[ωB97M(2)//PBE0-D3(BJ)] the gas-phase reaction Zr(NEtMe)4 + NH3 → Zr(NH2)(NEtMe)3 + HNEtMe (remark: not checked against measurements): heat of reaction at 298 K (ΔH, negative if exothermic) = 2.9 kJ mol⁻¹
[ωB97M-V//ωB97X-D3(BJ)] the gas-phase reaction Hf(MeCp)2(CH3)2 + SiH3OH → Hf(OSiH3)(MeCp)2(CH3) + CH4, second reactant: a molecular model of a lone silanol, in its smallest model; surface modeled: silica (remark: not checked against measurements): heat of reaction ΔH at 298 K = -194.8 kJ mol⁻¹, Gibbs free energy of the products relative to the reactants at 100 °C and 1 bar = -183.7 kJ mol⁻¹, Gibbs free energy of the products relative to the reactants at 200 °C and 1 bar = -179.5 kJ mol⁻¹, Gibbs free energy of the products relative to the reactants at 300 °C and 1 bar = -175.0 kJ mol⁻¹, Gibbs free energy of the products relative to the reactants at 400 °C and 1 bar = -170.1 kJ mol⁻¹
[CCSD(T)//ωB97X-D3(BJ)] the gas-phase ligand exchange SiF4 + SiH2Cl2 → SiClF3 + SiH2ClF (remark: not checked against measurements): heat of reaction ΔH at 298 K = 12.6 kJ mol⁻¹
[CCSD(T)//PBE0-D3(BJ)] the gas-phase reaction Si5H12 + NH3 → Si(SiH3)3(NH2) + SiH4 (remark: not checked against measurements): heat of reaction at 298 K (ΔH, negative if exothermic) = -12.2 kJ mol⁻¹
[ωB97M-V//ωB97X-D3(BJ)] the gas-phase abstraction MoF6 + H → MoF5 + HF (remark: this method missed its lab check on transition metals' reaction enthalpies): heat of reaction ΔH at 298 K = -217.0 kJ mol⁻¹, Gibbs free energy of the products relative to the reactants at 100 °C and 1 bar = -243.9 kJ mol⁻¹, Gibbs free energy of the products relative to the reactants at 200 °C and 1 bar = -250.5 kJ mol⁻¹, Gibbs free energy of the products relative to the reactants at 300 °C and 1 bar = -256.9 kJ mol⁻¹, Gibbs free energy of the products relative to the reactants at 400 °C and 1 bar = -262.9 kJ mol⁻¹
[r2SCAN-D4//PBE0-D3(BJ)] the gas-phase reaction SiH3(vinyl) → SiH4 + C2H2 (remark: not checked against measurements): heat of reaction at 298 K (ΔH, negative if exothermic) = 184.6 kJ mol⁻¹
[PW6B95-D3(BJ)//ωB97X-D3(BJ)] homogeneous gas reaction in which SiCl₄ and SiH₂I₂ swap ligands to yield SiCl₃I and SiH₂ClI (remark: not checked against measurements): heat of reaction ΔH at 298 K = 6.0 kJ mol⁻¹
[r2SCAN-D4//ωB97X-D3(BJ)] homogeneous gas reaction in which SiF₄ and Al(C₂H₅)₃ swap ligands to yield SiF₃CH₂CH₃ and Al(C₂H₅)₂F (remark: not checked against measurements): heat of reaction ΔH at 298 K = -75.5 kJ mol⁻¹
[PW6B95-D3(BJ)//ωB97X-D3(BJ)] bimolecular oxidative-addition reaction between MoCl₄(g) and Si₂H₆(g) producing Mo(SiH₃)₂Cl₄(g) (remark: the same calculation in ωB97M-V missed its lab check on transition metals' reaction enthalpies): heat of reaction ΔH at 298 K = 92.0 kJ mol⁻¹
[CCSD(T)//ωB97X-D3(BJ)] the gas-phase ligand exchange GaF3 + Si2H6 → GaHF2 + SiH3SiH2F (remark: not checked against measurements): heat of reaction ΔH at 298 K = -62.1 kJ mol⁻¹
[r2SCAN-D4//PBE0-D3(BJ)] gas-phase reaction InH2(OiPr) → InH + iPrOH (remark: not checked against measurements): heat of reaction at 298 K (ΔH, negative if exothermic) = 55.1 kJ mol⁻¹
[CCSD(T)//PBE0-D3(BJ)] gas-phase reaction VEt4 → VHEt3 + C2H4 (remark: not checked against measurements): heat of reaction at 298 K (ΔH, negative if exothermic) = 132.0 kJ mol⁻¹
[ωB97M(2)//PBE0-D3(BJ)] gas-phase reaction Ni(Me-amd)2 → Ni(CH3NCNCH3)(Me-amd) + CH3, Me-amd: N,N'-dimethylacetamidinate (remark: not checked against measurements): ΔH_rxn at 298 K = 346.4 kJ mol⁻¹
[ωB97M(2)//PBE0-D3(BJ)] gas-phase reaction PtF6 → PtF5 + F (remark: not checked against measurements; spin-orbit coupling is treated only roughly): ΔH_rxn at 298 K = 201.2 kJ mol⁻¹
[r2SCAN-D4//PBE0-D3(BJ)] the gas-phase reaction Sn(NEtMe)2 → SnH(NEtMe) + MeN=CHMe (remark: not checked against measurements): heat of reaction at 298 K (ΔH, negative if exothermic) = 111.8 kJ mol⁻¹
[ωB97M-V//PBE0-D3(BJ)] gas-phase reaction BBr3 + NH3 → BBr2(NH2) + HBr (remark: not checked against measurements): heat of reaction at 298 K (ΔH, negative if exothermic) = -69.5 kJ mol⁻¹, G(products) − G(reactants) at 298 K and 1 bar = -69 kJ mol⁻¹, G(products) − G(reactants) at 500 K and 1 bar = -70 kJ mol⁻¹, G(products) − G(reactants) at 700 K and 1 bar = -70 kJ mol⁻¹